DFT results

[TASK] Rb₂PbCd₂Se₄ in C2/m, at 4 gigapascals: median photon energy of the optical transitions = 6.004 eV
[HSE06] Cu₂CdSiTe₄ in Fmm2: median photon energy of the optical transitions = 4.655 eV
[HSE06] SrCrO₄ in Pnma, lattice parameters set to BaCrO₄ values: median photon energy of the optical transitions = 7.627 eV
[MN15-L] HfPtS3Te in P3m1, +4.5% uniaxial strain along [0001], other dimensions held: median photon energy of the optical transitions = 3.279 eV
[PBEsol] Ba₃Sn₂GeF₁₈ in R32: median photon energy of the optical transitions = 13.27 eV
[r²SCAN] Li₅AgO₄ in C2/m: median photon energy of the optical transitions = 4.375 eV
[r²SCAN] ordered W₀.₇₅Mo₀.₂₅O₃ in I4mm: median photon energy of the optical transitions = 4.834 eV
[PBEsol] Lu2ScAuO6 in P-1 (remark: doubtful: two programs disagree under PBEsol): median photon energy of the optical transitions = 7.070 eV
[r²SCAN] Al₂SSe₂ in I4₁md, at 2 gigapascals: median photon energy of the optical transitions = 6.810 eV
[HSE06+BSE] ordered SnSe₀.₅Te₀.₅ in Cm: median photon energy of the optical transitions = 2.450 eV
[PBEsol] PbMgSe₂ in Pmc2₁: median photon energy of the optical transitions = 3.990 eV
[HSE06+BSE] Zr₂HfS₂Se₄ in P3m1, biaxially strained by -0.75% in the (0001) plane: median photon energy of the optical transitions = 2.870 eV
[PBEsol] CaTiPb₂O₆ in F-43m, lattice parameters set to CaZrPb₂O₆ values: median photon energy of the optical transitions = 4.684 eV
[DSH] CO₂ in P4₂/mnm, at 4 gigapascals (remark: doubtful: the result may have an error that comes from the set-up or the analysis): median photon energy of the optical transitions = 16.07 eV
[GAM] BaNb₂O₆ in Pmma: median photon energy of the optical transitions = 5.512 eV
[PBEsol] CdGa₂Te₄ in P-42m, lattice parameters set to MgGa₂Te₄ values: median photon energy of the optical transitions = 3.493 eV
[rev-vdW-DF2] CrS₂ in Fmm2: median photon energy of the optical transitions = 2.820 eV
[r²SCAN] Li₂BaSiO₄ in I-42m: median photon energy of the optical transitions = 11.55 eV
[rev-vdW-DF2] SiCl4 in I-43m: median photon energy of the optical transitions = 9.976 eV
[rSCAN] Cs₂AgRhCl₆ in Fm-3m: median photon energy of the optical transitions = 4.837 eV
[r²SCAN] Sc₄P₂SbAsO₁₆ in Immm, uniaxial strain ∥ [010]: -1.2%: median photon energy of the optical transitions = 9.350 eV, strain energy = 1.962 meV atom⁻¹, σ_uniaxial (tensile > 0) = -4.577 GPa
[r²SCAN] Kr in Fm-3m, at 2 gigapascals: median photon energy of the optical transitions = 13.38 eV
[r²SCAN] ordered Hf₀.₅Zr₀.₅GeO₄ in P-42m: median photon energy of the optical transitions = 8.627 eV
[rMS-RPBEl] InAl₄BP₆ in Cm: median photon energy of the optical transitions = 5.012 eV